Calculated properties

[harmonic transition-state theory on rev-vdW-DF2] reaction Ir(EtCp)(chd)* → Ir(cyclo[C(CHCH3)CHCHCHCH])(chd)* + H* on Ir(111) precovered with 7.4 O per nm², 1.61 nm² cell, chd: 1,3-cyclohexadiene (remark: this method missed its lab check on clean surfaces' barriers; the barrier may be too high, as the path starts above the reactants' lowest state; any barrier to entering the layer is left out; may be too fast, as any rise to the separated fragments isn't counted): log10 of the probability of reaction per impinging gas molecule at 300 °C, provided the layer does not block it = -3.1